{"formula": "Ta2N", "sg": "P-31m", "case": "Pt migration by the vacancy mechanism, on Ta's site, paired with a vacancy of Ta", "xc": "RPBE on r2SCAN geometries", "remark": "not checked against measurements; the host rearranges differently round the pair and the lone vacancy", "solute–vacancy binding enthalpy at 0 K (positive when the pair is bound) [eV]": 0.44}
{"formula": "ScAl", "sg": "Pm-3m", "case": "Nb migration by the vacancy mechanism, on Sc's site, paired with a vacancy of Sc", "xc": "PBEsol on r2SCAN geometries", "remark": "not checked against measurements", "solute–vacancy binding enthalpy at 0 K (positive when the pair is bound) [eV]": 0.16}
{"formula": "titanium disilicide", "sg": "No. 63", "case": "vacancy-mediated migration of Cd, substituting for Si, with an Si vacancy partner, cell setting a < c < b", "xc": "optB86b-vdW on r2SCAN geometries", "remark": "not checked against measurements", "solute–vacancy binding enthalpy at 0 K (positive when the pair is bound) [eV]": 0.00}
{"formula": "WC", "sg": "P-6m2", "case": "Os migration by the vacancy mechanism, on W's site, paired with a vacancy of W", "xc": "optB86b-vdW on r2SCAN geometries", "remark": "not checked against measurements", "solute–vacancy binding enthalpy at 0 K (positive when the pair is bound) [eV]": 0.39}